DFT results

formula; symmetry; functional; magnetic moment per atom [μB/atom]
Ni2Ga2S5; P-3m1; r2SCAN+rVV10; 0.00